Simulation summary

crystal, case, functional, remark, IAO partial charge on Si in the ground state [e]
nitrided SiO2 on Si(001), Si atom (bonded to 3 Si at 2.33 to 2.38 Å; 0.0 Å from the defect's centre; 1.4 Å into the Si from the interface) at a Si dangling bond (backed by three Si) (charge 0; spin moment 1 μB; 1.4 Å into the Si from the interface) in a stack, HSE06, one small model of the interface, -0.03